Simulation summary

## intermetallic CoIrAl2 (I4/mmm)
revTPSS results
mean atomic volume: 12 Å^3/atom